Computed values

DFT-PBEsol run on Ge2IrNiSi2Zr4 (space group Cm) finished: average volume per atom = 16.5 Å³/atom